Simulation summary

TASK on r2SCAN+rVV10 geometries predicts that Os-doped 2H-MoS2 (P63/mmc) with 4.17% of Mo sites substituted (7.7×10²⁰ cm⁻³) (bulk layered crystal, periodic array of neutral dopants, at the undoped r2SCAN+rVV10 lattice, site symmetry mm2, no spin-orbit coupling) (remark: not checked against measurements) has a theoretical mean energy of the lowest impurity band in the gap (above the valence band edge) of 0.43 eV, a theoretical bottom of the lowest impurity band in the gap (above the valence band edge) of 0.29 eV, a theoretical top of the lowest impurity band in the gap (above the valence band edge) of 0.50 eV, a filling of the lowest impurity band in the gap of 100 %, a share on Os of the lowest impurity band in the gap of 25 % and a share on Os's neighbors of the lowest impurity band in the gap of 12 %.
LAK on r2SCAN geometries gives GaN (hexagonal, P63mc) with 6.25% Bi occupancy on the N site (2.7×10²¹ cm⁻³) (periodic array of neutral dopants, at the undoped r2SCAN lattice, no spin-orbit coupling) (remark: not checked against measurements; the doped cell is a semimetal) a theoretical mean energy of the lowest impurity band in the gap (above the valence band edge) of 0.60 eV, a theoretical bottom of the lowest impurity band in the gap (above the valence band edge) of 0.02 eV, a theoretical top of the lowest impurity band in the gap (above the valence band edge) of 0.92 eV, a filling of the lowest impurity band in the gap of 100 %, a share on Bi of the lowest impurity band in the gap of 34 % and a share on Bi's neighbors of the lowest impurity band in the gap of 27 %.